DFT results

the reactant complex of the gas-phase ligand exchange RhF6 + BH3 → RhHF5 + BH2F, quartet by ωB97X-D3(BJ) => B-F distance (bond that the reaction forms) 1.40 Å, B-F Mayer bond order (bond that the reaction forms) 0.80
gaseous BFI⁻, singlet, anion of: fluoroiodoboron by ωB97X-D3(BJ) => B-F distance 1.299 Å, B-I distance 2.911 Å, F-B-I angle 96 degrees